DFT results

We ran DFT (r2SCAN) on an In atom (bonded to 5 O at 2.06 to 2.27 Å) in low-density amorphous structure of InGaZnO4 at 5.24 grams per cubic centimetre (pristine structure from quench run 4) (remark: such values missed their lab check, which had only other elements; a learned potential made the glass) and found that its QCC C_Q for In-115 is -229 MHz and its asymmetry parameter of the nuclear quadrupole interaction is 0.12.